Q: What does GGA-PBE give for tetragonal Cr2RhPt (P4/mmm)?
A: The formation energy from the elements is -0.2 eV per atom.